amorphous O-Hf (33.3 at.% Hf, balance O), Cl interstitial defect | hybrid DFT (HSE06) (remark: this method missed its lab check; a learned potential made the glass) | standard deviation over sites of the vertical charge transition level above the VBM, charge +1 to 0 0.13 eV | standard deviation over sites of the vertical charge transition level above the VBM, charge 0 to -1 0.31 eV